interstitially incorporated C close to where the SiO2 film meets the 4H-SiC(11-20) substrate, 6.4 Å into the 4H-SiC from interface 1, bonded to 1 C + 2 Si at charge +2, bonded to 1 C + 3 Si at charge -2 | DFT-HSE06 (remark: one site in one model; this method missed its lab check; includes rebonding) | Franck–Condon level for 0 → -1 above the valence band top of 4H-SiC: 3.28 eV | Franck-Condon shift in the final state of the 0 → -1 charge transition: 0.88 eV | Franck–Condon level for -1 → 0 above the valence band top of 4H-SiC: 1.34 eV | Franck-Condon shift in the final state of the -1 → 0 charge transition: 1.06 eV | ΔQ (0/-1): 6.7 amu^½ Å